optB86b-vdW on r²SCAN geometries gives Rh migration by the vacancy mechanism in Ti2N [P42/mnm] (on Ti's site, paired with a vacancy of Ti) (remark: not checked against measurements; activation energies built on it missed their lab check) an E_m (3D) of 2.21 eV and an E_saddle,max (solute hops) − E_min (solute–vacancy pair) of 2.03 eV.
optB88-vdW//rev-vdW-DF2 gives the N₂ adsorbate on Rh(111) precovered with ethylcyclopentadienyl at an areal density of 1.9 nm⁻² (1.57 nm² cell) (remark: the same calculation in rev-vdW-DF2 missed its lab check on clean surfaces; the clean surface's cell may differ in width) a ΔΔE_ads vs. clean surface (positive = weaker binding) of -0.02 eV.
HSE gives Zr incorporated on the Hf sublattice next to Al incorporated on the Hf sublattice in monoclinic hafnium dioxide [P2₁/c, no. 14] (charge 0, spin 1/2, about C1 symmetry, nucleus: Hf with 7 O at 2.04 to 2.29 Å, 2.29 Å from the atom with the most spin) (remark: a lower, rearranged state exists; the isotropic part lacks core polarization) a smallest-magnitude principal value of the ¹⁷⁷Hf hyperfine tensor of -13.0 MHz, a ¹⁷⁷Hf principal hyperfine coupling constant (middle by magnitude) of -13.6 MHz and a largest-magnitude principal value of the ¹⁷⁷Hf hyperfine tensor of -15.5 MHz.
GGA-PBEsol predicts that Mg diffusion along the Σ9 (221)[1-10] symmetric tilt grain boundary in fcc Cu (remark: the same calculation in r2SCAN missed its lab check; may depend on the cell's width) has a change in diffusion activation energy from bulk to boundary (direction of lowest activation energy) of -1.00 eV and a segregation-corrected activation energy difference, Q_gb + E_seg − Q_bulk (easiest direction) of -1.36 eV.
HSE gives a Si atom (bonded to 4 Si at 2.31 to 2.36 Å; 2.4 Å from the defect's centre; 4.8 Å into the Si from the interface) at a Si vacancy (charge +1; spin moment 1 μB; 3.4 Å into the Si from the interface) in a stack of SiO₂ film on the Si(001) substrate in model 3 (remark: one small model of the interface; atoms move off their sites; the defect has rebonded away from its first site) a ground-state intrinsic atomic orbital (IAO) charge on the silicon atom of 0.01 e.
HSE06-D3(BJ) on r²SCAN+rVV10 geometries predicts that one S atom on free-standing monolayer 1H-MoS2 with two S vacancies, one in each face and as close as they can be (remark: r2SCAN+rVV10 missed the one such barrier measured; bonds of the sheet break open; only between two bound sites, not for getting free; assumes that the spin changes freely; leaving the opening costs more; changing places with one of the sheet's atoms may be far easier; partly strain, at r2SCAN+rVV10's lattice constant) has an activation barrier for migration from the landing site through the 2D layer of 2.39 eV.
HSE predicts that vanadium incorporated on the Si sublattice next to S incorporated on the C sublattice in 4H-carborundum [P6₃mc, no. 186] (4H polytype, charge +2, spin 1/2, on the quasi-cubic site of C and the quasi-cubic site of Si, about Cs symmetry, nucleus: Si with 4 C at 1.86 to 1.93 Å, 2.67 Å from the atom with the most spin, mean of 2 alike) (remark: the isotropic part lacks core polarization) has a ²⁹Si A-tensor principal component of least magnitude of -27.3 MHz, a median-magnitude eigenvalue of A(²⁹Si) of -28.4 MHz and a ²⁹Si A-tensor eigenvalue of greatest magnitude of -31.8 MHz.
HSE predicts that F incorporated on the O sublattice next to Al incorporated on the Ti sublattice in rutile titanium(IV) oxide (charge -1, spin 1/2, about C1 symmetry, nucleus: Al with 5 O at 1.87 to 1.95 Å and 1 F at 1.91 Å, part of the defect, 3.48 Å from the atom with the most spin) (remark: the isotropic part lacks core polarization) has an aluminum-27 A-tensor principal value closest to zero of -0.23 MHz, an intermediate-magnitude principal component of A(²⁷Al) of -0.28 MHz and a principal ²⁷Al hyperfine coupling of largest magnitude of 0.82 MHz.
RPBE//r²SCAN+rVV10 gives the etch reaction SnO2(s) + 4 iPrOH(g) → Sn(OiPr)4(g) + 2 H2O(g) of SnO₂ bulk phase [P42/mnm] (remark: only r2SCAN+rVV10 has a lab check's verdict) an overall reaction energy per atom removed of 1.17 eV.
r²SCAN+rVV10//rev-vdW-DF2 gives the reaction Al(CH3)(Cp)* → Al(Cp)* + CH3* on Al/Cu-terminated η2-CuAl(001) (axes b < c < a) (remark: the same calculation in rev-vdW-DF2 missed its lab check) a reaction barrier measured from the adsorbed reactant of 0.31 eV.
PBE0-D3(BJ) on r²SCAN+rVV10 geometries predicts that the reaction B-N + H2 → B-H + H-N of one molecule with one B-N bond in sp²-bonded amorphous phase of BN (at one 1.51 Å bond picked for a low transition state and for a low product, with the attacked B bonded to 3 N, and the leaving N to 3 B at angles of 105° and 135° to the bond) (remark: barely checked against measurements; the glass is a bond-switching model; probably about 0.2 eV too low, to judge by coupled cluster on molecules) has a ΔE‡ (relative to the separated gas molecule and glass) of 0.97 eV and a barrier to reaction from the molecule's energetically most favourable state beside the bond of 0.91 eV.
ωB97M-V/SMD//B3LYP-D4 gives the Si(OH)F-Si + NH₂O⁻ reaction in water (Si–Si cleavage, (100)-like edge of the H-capped Si10 cage) (3 further explicit waters, etchant at 1 mol/L, associative path) (remark: this method missed its lab check; the change with temperature is unreliable) a ΔG‡(80 °C, largest rise from reactants or any earlier minimum) of 23.8 kJ/mol and a log10(k_Eyring/s⁻¹) per bond at 80 °C with 1 mol/L etchant of 9.4.
LDA predicts that polar orthorhombic Hf₀.₅Zr₀.₅O₂ (space group 29) with cation-site Lu at 6.25% and compensating O vacancies on 1.56% of the O sublattice ((001) film at -2% biaxial strain, one quasi-random Hf15Zr15Lu2O63 cell, uniform polarization reversal with oxygen crossing the cation planes, through Pbcm) (remark: the same calculation in r2SCAN+rVV10 missed its lab check; real films switch at far lower fields) has an intrinsic coercive field for forward switching, from the steepest slope of the energy path of 21.0 MV/cm and an intrinsic coercive field from the maximum slope of the switching path, backward of 19.4 MV/cm.
ωB97X-D3(BJ) gives the gas-phase reaction SiI₂(CH₃)(N(CH₃)₂) + HI → SiI₃N(CH₃)₂ + CH₄ a r_Si–I (new bond in product 1) of 2.41 Å, a Mayer's bond order for the new silicon-iodine bond in the first-listed product of 1.18, a Hirshfeld charge of Si in the first product of 0.25 e, a newly formed H–C bond distance in product 2 of 1.10 Å and a Mayer bond order (MBO) of the newly formed H–C bond in the second product of 1.00.
PBE0-D3(BJ)/SMD//B3LYP-D4 gives the aqueous cleavage of the Ga-O bond of Ga(OH)2(H2O)-OSn(OH)3 (a cluster model of an oxide of In, Ga, Zn or Sn, such as IGZO or ITO) by HF with H3O⁺ (3 further explicit waters, etchant at 1 mol/L, its parts already together, a path on which the metal first binds the new group) (remark: this method missed its lab check; the metal has fewer neighbors than in many solids, so may react far more easily than its film; the metal may hold too few waters; ωB97M-V's barriers on metals are below measured ones; forms with a further bridge, which can be much lower, were left out) a ΔG‡(25 °C, largest rise from reactants or any earlier minimum) of 45.7 kJ/mol and a log₁₀(k_TST/s⁻¹) per bond (25 °C, [preassociated etchant] = 1 M) of 4.8.
rev-vdW-DF2 gives the reaction Mo(PhEt)2* → Mo(cyclo[C(CHCH3)CHCHCHCHCH])(PhEt)* + H* on Mo(110) precovered with 9.1 CO per nm² (1.75 nm² cell, PhEt: ethylbenzene) (remark: this method missed its lab check on clean surfaces' barriers; includes a transfer of charge that depends on the cell, and is probably overstated) a reaction barrier measured from the adsorbed reactant of 0.64 eV.
HSE06 on r²SCAN geometries predicts that an O atom (bonded to 2 In and 1 Zn; 3.04 Å from the defect) at an O vacancy with one H 4.0 Å away (charge -1; as H on metal; the missing O was bonded to 2 Ga and 2 Zn; the metals nearest to the vacant site are Ga at 1.3 Å, Zn at 1.8 Å, Zn at 2.0 Å, Zn at 3.1 Å and Ga at 3.6 Å) in amorphous In-Ga-Zn oxide (In:Ga:Zn = 1:3:6) (remark: such values missed their lab check; a learned potential made the glass; metals trap two of the electrons, and in HSE06 such forms are almost never as stable as charge +1; includes a lasting rearrangement of the glass) has a ¹⁷O NMR quadrupolar coupling parameter C_Q of -4.50 MHz.
RPBE at r²SCAN's lattice gives F on O's site next to a vacancy of Hf in HfSiO4 [I41/amd] (charge -1, C1 symmetry, local vibrational mode: the 2nd highest of 3 found about its light atoms, mainly a stretch of Si-O, in a phonon gap) (remark: its lab check passed, but had no case like this) a mode frequency (harmonic) of 761 cm⁻¹.
r²SCAN gives Zr on Ru's site in amorphous Ru50Ti50 (mean over sites) (remark: a learned potential made the glass) a Zr Bader charge of 0.89 e, a Bader region volume of the Zr atom of 15.7 Å³, an on-site magnetic moment of Zr of 0 Bohr magnetons and a minimum interatomic distance to Zr of 2.56 Å.
RPBE on rescaled rev-vdW-DF2 geometries predicts that near-surface diffusion of C deeper into Co/Si-terminated CoSi(100) (1.3 C atoms/nm², from its most stable site up to 2.15 Å deep to that 2.15 to 4.3 Å deep) (remark: not checked against measurements; not the effective barrier, as the route passes a lower minimum that would trap the atom) has an E_TS − E_IS without zero-point energy of 1.71 eV.
HSE06 on r²SCAN geometries gives an O atom (bonded to 1 In and 3 Zn at 1.95 to 2.11 Å) in a-In–Ga–Zn–O with cation ratio In:Ga:Zn = 2:1:3 (defect-free, quenched sample 6) (remark: such values missed their lab check; a learned potential made the glass; the sign means little, as η is near 1) a ¹⁷O NMR quadrupolar coupling parameter C_Q of -2.51 MHz.
HSE gives a F interstitial defect in rhombohedral bismuth triselenide (remark: a lower state may be missing; this method missed its lab check) a maximum stable charge state, q_max of 1 e and a lowest stable charge state of -1 e.
LAK on r²SCAN geometries gives an In atom (bonded to 6 O; 3.17 Å from the defect) at interstitial H (charge -1; as a hydroxyl; nearest metals Ga at 2.5 Å, In at 2.7 Å, In at 2.9 Å, In at 2.9 Å and In at 2.9 Å) in amorphous In-Ga-Zn oxide (In:Ga:Zn = 10:1:1) (remark: such values missed their lab check, which had only other elements; a learned potential made the glass; metals trap two of the electrons, and in HSE06 such forms are almost never as stable as charge +1) a ¹¹⁵In quadrupolar coupling constant C_Q of -325 MHz.
HSE06 on r²SCAN geometries gives an O atom (bonded to 1 Ga and 3 Zn; 2.92 Å from the defect) at interstitial H (charge -1; as H on metal; nearest metals Zn at 1.7 Å, Zn at 1.9 Å, In at 2.3 Å, Ga at 2.4 Å and Zn at 3.1 Å) in a-In–Ga–Zn–O with cation ratio In:Ga:Zn = 5:1:3 (remark: such values missed their lab check; a learned potential made the glass; usually not the lowest form at this charge; the sign means little, as η is near 1) a ¹⁷O NMR quadrupolar coupling parameter C_Q of 1.62 MHz.